hydroxylated α-cristobalite SiO2(101) (single silanols, 4.9 OH/nm²), band of the Si-O stretch of OH bonded to Si (mixed with the bend of OH bonded to Si; motion of the slab's own bonds; 4 modes per cell) at the reacting site before the step O-H* + HfCp(NMe2)3 → O-Hf(C5H5)(NMe2)2* + HNMe2, cell area 1.6 nm²; rev-vdW-DF2 (remark: such values missed their lab check in r2SCAN+rVV10); harmonic wavenumber (intensity-weighted mean) 886 cm-1
Ge(100)-2×1 saturated with one OH and one H per dimer (OH groups aligned on one side of the row), band of the bend of GeH bonded to three Ge (2 modes per cell) at the reacting site before the step O-H* + MoO2Cl2 → O-MoO2Cl* + HCl, cell area 1.3 nm²; DFT (PBEsol); harmonic wavenumber (intensity-weighted mean) 519 cm-1
β-Si3N4(0001) (NH2: 6.0 nm⁻², NH: 6.0 nm⁻²), band of the rock of CH3 bonded to Si (mixed with the antisymmetric Si-C stretch of CH3 bonded to Si; skeletal bend at Si bonded to two C and two N; the 2nd highest in wavenumber of 4 such; one mode per cell) at the reacting site after the step N-H* + SiMe3(NMe2) → N-SiMe2(NMe2)* + CH4, cell area 1.5 nm²; r2SCAN+rVV10 (remark: such values missed their lab check in r2SCAN+rVV10; the product may have lower forms); harmonic wavenumber 785 cm-1; harmonic wavenumber with D in place of H 696 cm-1
bare Si(100), with buckled dimers (p(2×2)), band of the antisymmetric deformation of CH3 bonded to Si (6 modes per cell) at the reacting site after the step SiMe3Cl → SiMe3* + Cl*, 1.2 nm² cell; rev-vdW-DF2 (remark: the product may have lower forms); harmonic wavenumber (intensity-weighted mean) 1397 cm-1
H-saturated Si0.5Ge0.5(100)-(2×1) with one H per dimerized surface atom, band of the rock of CH3 bonded to N (the 2nd highest in wavenumber of 3 such; 3 modes per cell) at the reacting site after the step Si-H* + Hf(NMe2)4 → Si-Hf(NMe2)3* + HNMe2, cell area 1.2 nm²; r2SCAN+rVV10 (remark: one random arrangement of the alloy; the product may have lower forms); harmonic wavenumber (intensity-weighted mean) 1148 cm-1; harmonic wavenumber with D in place of H 923 cm-1
gaseous CoBr2⁺, quintet, cation of: cobalt dibromide; ωB97X-D3(BJ) (remark: a ground state's spin is unsure); harmonic wavenumber (mode 1 of 4 in ascending order) 39 cm-1; harmonic wavenumber (mode 2 of 4 in ascending order) 41 cm-1; harmonic wavenumber (mode 3 of 4 in ascending order) 215 cm-1; harmonic wavenumber (mode 4 of 4 in ascending order) 398 cm-1
hydroxylated alpha-Al2O3 (0001) carrying 15.3 × 10¹⁴ bridging OH/cm², band of the bend of OH bonded to two Al (the 4th highest in wavenumber of 4 such; one mode per cell) at the reacting site before the step O-H* + SiMe3Cl → O-SiMe3* + HCl, cell area 1.4 nm²; rev-vdW-DF2 (remark: such values missed their lab check in r2SCAN+rVV10; less sure, as it couples to atoms that were held); harmonic wavenumber 749 cm-1
AlN(10-10), with one NH2 on each top Al and one H on each top N, band of the antisymmetric C-H stretch of CH3 bonded to Si (6 modes per cell) at the reacting site after the step N-H* + SiMe3(NMe2) → N-SiMe3* + HNMe2, 0.9 nm² cell; DFT (PBEsol) (remark: the product may have lower forms); harmonic wavenumber (intensity-weighted mean) 3028 cm-1
clean Ru(0001), band of the scissor of NH2 bonded to two Ru (one mode per cell) at the reacting site after the step NH3 → NH2* + H* (NH3 dissociates at a bond to H), cell area 1.0 nm²; rev-vdW-DF2 (remark: such values missed their lab check in r2SCAN+rVV10; the product may have lower forms); harmonic wavenumber 1501 cm-1
GaN(10-10) surface with each top-layer Ga capped by one OH and each top-layer N by one H, band of the antisymmetric Ga-N stretch of NH bonded to three Ga (mixed with the skeletal bend at NH bonded to three Ga; skeletal bend at Ga bonded to three N and O; 11 modes per cell), cell area 1.0 nm²; DFT (PBEsol) (remark: less sure, as it couples to atoms that were held); harmonic wavenumber (intensity-weighted mean) 575 cm-1
monoclinic HfO2 (space group P2_1/c), O_i–Zr_Hf, charge 0, at a 3-fold site of O, C1 symmetry, local vibrational mode: the only one, mainly a stretch of O-O; HSE06 at r2SCAN's lattice (remark: its lab check passed, but had no case like this); harmonic wavenumber 1007 cm-1
bare Mo(110), band of the rock of CH3 bonded to C (mixed with the C-C stretch of CH3 bonded to C; the lower in wavenumber of 2 such; one mode per cell) at the reacting site after the step EtSH → SEt* + H* (EtSH dissociates at a bond to H), 1.1 nm² cell; rev-vdW-DF2 (remark: such values missed their lab check in r2SCAN+rVV10; the product may have lower forms); harmonic wavenumber 942 cm-1
otherwise H-covered 4H-SiC(11-20), band of the umbrella of SiH3 bonded to C (mixed with the bend of SiH bonded to three C; one mode per cell) at the reacting site after the step SiH4(g) → SiH3* + H* (at two bonded surface atoms (bare Si and bare C)), 1.1 nm² cell; DFT (PBEsol) (remark: the product may have lower forms); harmonic wavenumber 922 cm-1